DFT results

1. PtCuGa2 (I-4m2): HSE06 calculated band gap 0.00 eV
2. Ga5P4As (I-4m2): GFN1-xTB (tight binding) lowest optical phonon at the zone centre (negative if imaginary) 60.48 cm⁻¹
3. K₂CdSnS₄ (I-4, no. 82), at p = 0.5 GPa: r2SCAN lattice constant a 7.296 Å, lattice constant c 8.478 Å, density 3.220 g/cm³, mean distance to the nearest neighbour 2.614 Å, shortest distance from Cd to its first shell of neighbours 2.532 Å, longest distance from Cd to its first shell of neighbours 2.532 Å [measured: K2CdSnS4 (monoclinic) at ambient pressure: density = 3.209 g/cm³ (X-ray density)]
4. Cd₂SnO₄ (Pbam, no. 55), (100) plane strained biaxially by +1.2%: r2SCAN (remark: without LO-TO splitting) highest zone-center phonon 608 cm-1